First-principles data

rev-vdW-DF2 run on amorphous SiO2 with 4.1 OH per nm², band of the O-H stretch of hydrogen-bonded OH bonded to Si (the 2nd highest in wavenumber of 3 such; one mode per cell) at the reacting site after the step O-H* + SiMe3(NC4H8) → O-SiMe2(NC4H8)* + CH4, 1.5 nm² cell (remark: such values missed their lab check in r2SCAN+rVV10; one small patch, and a learned potential made the glass; the product may have lower forms) finished: harmonic normal-mode frequency = 3177 cm⁻¹